Computed values

1. P substituting for Co at the Σ5 (310)[001] symmetric tilt grain boundary in fluorite CoSi₂, 1 solute atom per 0.89 nm²: GGA-PBEsol (remark: not checked against measurements) solute segregation energy to the energetically preferred site from a substitutional site in bulk CoSi₂ (negative if bound) -0.57 eV
2. P_Si at the CoSi₂(111)/β-Si₃N₄(0001) coincidence interface (Si-terminated CoSi₂), solute at an Si site, 2.3 Å from the interface plane, 0.49 nm² of interface per solute atom, matching 4:1 surface unit cells, rotated 0°, Si₃N₄ at -1.2% and -1.2% strain: r²SCAN (remark: not checked against measurements; an idealized interface, with no sites tried inside the Si3N4) energy change on moving the solute from a substitutional site in bulk CoSi₂ to the segregation site 0.06 eV